r2SCAN+rVV10 run on orthorhombic CdO3Sn finished: density = 7.72 g/cm^3, signed distance to the hull of all other phases (positive above) = 4 meV atom⁻¹, atomization energy per atom = 4.38 eV atom⁻¹ [experiment: density = 7.615 g/cm³ (perovskite type, X-ray cell volume)]